First-principles data

With PBEsol, we obtain for Pt2TiZrSi2 (R3m) a formation energy per atom of -1.01 eV/atom.